DFT results

Crystal  Symmetry  Case  Functional  Remark  Result
CuBiO3  Pnma, No. 62  (100) surface plane, 6.6 Å thick  vdW-DF-cx  doubtful: it includes the strain energy of another functional's geometry  surface energy σ 0.78 J m⁻²
Ba4SrGaAl5  P-6m2, No. 187  V_Al^{0} defect (3-fold site), 33-atom cell, chemical potentials of the pure elements  BEEF-vdW  doubtful: it includes the strain energy of another functional's geometry  ΔEf 1.13 eV
Hf2Zr2PtAu3  I4mm, No. 107  -  DFT-PBEsol  -  bulk modulus 154 GPa
Ta2Mo2SSe6I  Pm, No. 6  near configuration  r2SCAN+D3(BJ)  doubtful: the average over energy may be far from the value at the Fermi level itself, and can even change the other way  average DOS within approximately ±0.4 eV of the Fermi level 0.350 states/eV per atom